CoNi7 in Fm-3m, cubic was studied in r2SCAN, where its spin polarisation near the Fermi level equals -75.61 % and its largest spin moment on one atom equals 1.965 μB.